Computed values

## monoclinic rubidium calcium bromide Rb₂CaBr₄ [C2/m], (010) face, 10.8 Å thin film
r2SCAN+rVV10+SOC results
ionization potential (IP): 6.22 eV

## tetragonal zirconium niobium nitride ZrNbN [P4/nmm]
TM results
remark: doubtful: it includes the strain energy of another functional's geometry
ΔH_f: -1.22 eV atom⁻¹

## Hg3ZnSe4 [I-42m], (100) surface, 12.0 Å film
DFT (PBEsol) results
ionization potential (IP): 5.94 eV

## orthorhombic Sr₅Pd₂Sn intermetallic [Fmmm], neutral Sn-on-Pd antisite defect (SnPd), 32 atoms per supercell
r2SCAN+D3(BJ)-ATM results
density of states N(E) averaged over approximately E_F ± 0.4 eV: 0.520 states/eV per atom